Simulation summary

Crystal & Space group & Functional & ΔH$_{f}$ [eV atom⁻¹] \\
\hline
ordered Sn$_{0.5}$Ge$_{0.125}$Si$_{0.375}$ & Cm & r2SCAN+rVV10 & 0.12 \\